According to SevenNet-l3i5 (machine-learned potential), Mn2HfTiO6 (R3) (+0.5% biaxial strain in the (0001) plane) has an E_strain of 0.531 meV/atom and a half-trace of the in-plane stress tensor (compression negative) of 1.458 GPa.

At the GFN1-xTB (tight binding) level, PbGeSi14 (P-42m) (-0.8% uniaxial strain along [001]) shows an E_strain of 0.362 meV/atom and an axial stress under uniaxial loading (tensile positive) of -0.613 GPa.

According to SevenNet-0 (machine-learned potential), NbWV2O8 (Cmm2) (+1.2% biaxial strain in the (100) plane) (remark: doubtful: it relaxed to a cell whose proportions differ from the given one's by over 8%) has an E_strain of 4.286 meV/atom and a half-trace of the in-plane stress tensor (compression negative) of 4.841 GPa.

At the PET-OMAD-S (machine-learned potential) level, β-Sn-type indium(III) antimonide (+1% biaxial strain in the (001) plane) shows an E_strain of 1.637 meV/atom and a half-trace of the in-plane stress tensor (compression negative) of 0.958 GPa.

According to MACE-MPA-0 (machine-learned potential), Hg5Se4Te (I-4m2) (-2% uniaxial strain along [001]) has an E_strain of 0.716 meV/atom and an axial stress under uniaxial loading (tensile positive) of -0.343 GPa.

According to Tersoff (force field), Ge3Si (R3m) (+2.4% shear strain between [0001] and [11-20]) has an E_strain of 2.065 meV/atom and a tangential stress of 1.253 GPa.

At the DFT-r2SCAN level, brannerite-type ZnV2O6 (C2/m) (-2.4% biaxial strain in the (001) plane) (remark: doubtful) shows an E_strain of 8.430 meV/atom.

At the GFN1-xTB (tight binding) level, Pb2SeTe (Pmc2_1) (+1.5% biaxial strain in the (100) plane) shows an E_strain of 1.732 meV/atom and a half-trace of the in-plane stress tensor (compression negative) of 0.597 GPa.

At the DFT-PBEsol level, stannite-type copper zinc tin sulfide (-0.8% uniaxial strain along [001]) shows an E_strain of 0.224 meV/atom and an axial stress under uniaxial loading (tensile positive) of -0.420 GPa.

At the SevenNet-0 (machine-learned potential) level, SnSi4 (R3m) (+2.4% biaxial strain in the (0001) plane) shows an E_strain of 9.881 meV/atom and a half-trace of the in-plane stress tensor (compression negative) of 2.856 GPa.

At the DFT-PBEsol level, Ga (Cmce) (-0.5% biaxial strain in the (100) plane) (remark: doubtful: the k-mesh, or the interpolation on it, may be too coarse) shows an E_strain of 0.275 meV/atom and a half-trace of the in-plane stress tensor (compression negative) of -0.542 GPa.

According to PET-OMat-S (machine-learned potential), ZrTaC2 (R-3m) (-1.2% uniaxial strain along [0001]) has an E_strain of 2.108 meV/atom and an axial stress under uniaxial loading (tensile positive) of -4.719 GPa.

At the EAM (force field) level, WMo3 (P2/m) (+1.5% biaxial strain in the (001) plane) shows an E_strain of 10.46 meV/atom and a half-trace of the in-plane stress tensor (compression negative) of 7.002 GPa.

According to DFT-PBE, SiGe (P-6m2) (+0.8% biaxial strain in the (0001) plane) has an E_strain of 1.654 meV/atom and a half-trace of the in-plane stress tensor (compression negative) of 1.479 GPa.

At the rev-vdW-DF2 level, PbSnBr2I2 (Pm) (+2.4% biaxial strain in the (001) plane) shows an E_strain of 3.510 meV/atom and a half-trace of the in-plane stress tensor (compression negative) of 0.586 GPa.

According to DFT-r2SCAN, V2InC (P6_3/mmc) (+3% biaxial strain in the (0001) plane, other dimensions held) (remark: doubtful) has an E_strain of 24.28 meV/atom.

At the SevenNet-l3i5 (machine-learned potential) level, Hf2TiCN2 (P3m1) (+1% biaxial strain in the (11-20) plane, other dimensions held) shows an E_strain of 3.693 meV/atom and a half-trace of the in-plane stress tensor (compression negative) of 5.093 GPa.

At the SevenNet-l3i5 (machine-learned potential) level, CeHf3Si4 (Pm) (+1% uniaxial strain along [100]) shows an E_strain of 1.018 meV/atom and an axial stress under uniaxial loading (tensile positive) of 1.759 GPa.

According to PET-OMat-S (machine-learned potential), Ti2NBr (P-6m2) (+1% biaxial strain in the (0001) plane) has an E_strain of 2.787 meV/atom and a half-trace of the in-plane stress tensor (compression negative) of 3.190 GPa.

According to MACE-MPA-0 (machine-learned potential), Hf2CN (R-3m) (+0.5% biaxial strain in the (0001) plane) has an E_strain of 1.105 meV/atom and a half-trace of the in-plane stress tensor (compression negative) of 2.943 GPa.

According to DFT-PBE, SnSi4C (Cm) (-2.25% biaxial strain in the (010) plane, other dimensions held) has an E_strain of 14.11 meV/atom and a half-trace of the in-plane stress tensor (compression negative) of -5.279 GPa.

At the PET-OMAD-S (machine-learned potential) level, Ti4CdAlC2 (P-6m2) (+1.6% biaxial strain in the (10-10) plane, other dimensions held) shows an E_strain of 6.176 meV/atom and a half-trace of the in-plane stress tensor (compression negative) of 4.226 GPa.

According to SevenNet-l3i5+D3(BJ) (machine-learned potential), Pb3ZrTi2O9 (Pm) (+1.6% biaxial strain in the (010) plane) has an E_strain of 3.375 meV/atom and a half-trace of the in-plane stress tensor (compression negative) of 2.384 GPa.

At the PET-OMat-S+D3(BJ) (machine-learned potential) level, Cd2PI (R3m) (-0.5% biaxial strain in the (0001) plane) shows an E_strain of 0.454 meV/atom and a half-trace of the in-plane stress tensor (compression negative) of -0.480 GPa.